{"formula": "Ir(111) (clean surface)", "case": "surface Ir atom (bonded to 9 Ir, and to In of the adsorbate; level with the adsorbate-free surface's top heavy atom; one of 3 alike) beside the adsorbed product of the step InMe3 → InMe2* + Me*, at a coverage of 0.98/nm²", "xc": "RPBE ΔSCF on r2SCAN+rVV10 geometries", "remark": "its lab check passed, but had no case like this; the product may have lower forms", "EB(Ir 4f7/2) (EF = 0, calibrated to one experimental line) [eV]": 60.33, "ΔBE(Ir 4f7/2) vs. the substrate peak [eV]": -0.48}